Calculated properties

α-quartz SiO2 (P3221), C on O's site next to interstitial F, charge +1, C1 symmetry, local vibrational mode: the highest of 2, mainly a stretch of F-C | DFT (r2SCAN) | share of the mode's kinetic energy (on the defect's C): 0.61 | share of the mode's kinetic energy (on the defect's F): 0.37 | angle of the motion from the c axis (for the defect's C): 78 degrees